Simulation summary

At the PBEsol level, a monovacancy in fcc cobalt shows a defect-induced magnetic moment change ΔM of -1.1 μ_B. At the PBEsol level, a monovacancy in fcc nickel (at the lowest point of the migration energy curve) shows a defect-induced magnetic moment change ΔM of -0.4 μ_B.